[GGA-PBEsol] Sr2AgSbO6 (I4/m): formation energy per atom = -1.79 eV per atom
[HSE] WRh5 (Amm2), (010) surface, 5.4 Å film: electronic DOS in a window of about ±0.2 eV centered on the Fermi energy = 0.738 states/eV per atom
[HSE] Ti6ZnTe2 (P-62m, hexagonal): electronic DOS in a window of about ±0.2 eV centered on the Fermi energy = 0.409 states/eV per atom
[r2SCAN+rVV10] TaCrN (P31m, trigonal), (10-10) surface plane, 4.4 Å slab: electronic DOS in a window of about ±0.2 eV centered on the Fermi energy = 0.451 states/eV per atom, DOS spin polarization near EF = 42.58 %, largest on-site spin moment = 2.530 Bohr magnetons
[GGA-PBEsol] Mn4AlC2As (P-6m2, hexagonal), carbon-site nitrogen, substitution level 1/8: electronic DOS in a window of about ±0.4 eV centered on the Fermi energy = 0.678 states/eV per atom, DOS spin polarization near EF = -14.26 %, M_tot per cell = 24.79 Bohr magnetons, largest on-site spin moment = 1.642 Bohr magnetons
[HSE] Sr2PdCuAs2 (P-6m2), (11-20) surface, 8.4 Å film: electronic DOS in a window of about ±0.2 eV centered on the Fermi energy = 0.251 states/eV per atom
[HSE] ordered Ga0.375Al0.625As0.875Sb0.125 (Cm, monoclinic), neutral vacancy on the arsenic sublattice (site 6 of 7), supercell of 32 atoms: calculated energy of the lowest unoccupied state relative to the highest occupied state = 0.000 eV
[r²SCAN] Hf2Zn (I4/mmm, tetragonal), (100) surface plane, 8.0 Å slab: mean nearest-neighbour distance = 2.853 Å, z_max − z_min of the slab's atomic positions = 6.356 Å, minimum atomic pair distance r_min = 2.834 Å
[EAM (force field)] Fe6Co (R-3, rhombohedral), (11-20) surface plane, 15.7 Å slab: surface energy per unit area = 1.68 J m-2
[HSE] YCd2BiO6 (R3, rhombohedral): calculated energy of the lowest unoccupied state relative to the highest occupied state = 2.581 eV
[LDA] NpS (Pm-3m), neutral Np vacancy, 32-atom cell, Np-rich (remark: doubtful: it includes the strain energy of another functional's geometry): formation enthalpy = -0.93 eV
[r²SCAN] Al2B3P4As (R3m): a = 3.496 Å, lattice constant c = 43.89 Å
[r2SCAN+D3(BJ)] NiSe (R-3m), sheet, 3 layers: cleavage energy = 0.59 J m-2
[HSE03] GdCuCd (P-62m, hexagonal), (10-10) surface plane, 6.4 Å slab: calculated bandgap = 0.00 eV
[LDA] Mg6In2Ga (P-62m, hexagonal), neutral carbon interstitial defect, 27-atom cell, chemical potentials of the pure elements (remark: doubtful: it includes the strain energy of another functional's geometry): formation enthalpy = 2.05 eV
[r²SCAN] A15 Ta3Au (Pm-3n, cubic), gold-site copper, substitution level 1/8: a = 5.197 Å, doped-site bond distance d_avg, averaged over the 12 nearest neighbours = 2.830 Å, atomic volume change ΔΩ/Ω0 = -0.755 %
[HSE] Pb4SnTe5 (I4/mmm, tetragonal), (110) surface plane, 9.6 Å slab: mean nearest-neighbour distance = 3.136 Å, z_max − z_min of the slab's atomic positions = 6.426 Å, minimum atomic pair distance r_min = 3.026 Å
[HSE] ordered Cd0.75Zn0.25S0.75Te0.25 (R3m, rhombohedral), tellurium-site chlorine, substitution level 1/4 (remark: doubtful: it includes the strain energy of another functional's geometry): substitution energy = 0.34 eV
[r²SCAN] Cs5Hg19 (I4/m), Al substituting for Hg (4-fold site), 1 in 19: electronic DOS in a window of about ±0.4 eV centered on the Fermi energy = 0.436 states/eV per atom
[r²SCAN] 15R-silicon carbide, silicon-site vanadium (site 5 of 5), substitution level 1/35: M_tot per cell = 1 Bohr magnetons
[r²SCAN] V2MoAl (P42/mmc, tetragonal), molybdenum-site tungsten, 25% W-doped: a = 4.780 Å, lattice constant c = 4.979 Å, doped-site bond distance d_avg, averaged over the 14 nearest neighbours = 2.797 Å, atomic volume change ΔΩ/Ω0 = 0.221 %
[HSE] RuPtNi2 (P4/mmm, tetragonal), (110) surface plane, 11.2 Å slab: electronic DOS in a window of about ±0.2 eV centered on the Fermi energy = 0.644 states/eV per atom
[r2SCAN+rVV10] Ba6HfO8 (Fm-3m, cubic), barium-site strontium, substitution level 1/12 (remark: doubtful: it includes the strain energy of another functional's geometry): substitution energy = -0.22 eV
[r²SCAN] ordered Zr0.5Ti0.5B2 (P6/mmm, hexagonal), (11-20) surface plane, 7.7 Å slab: workfunction = 4.21 eV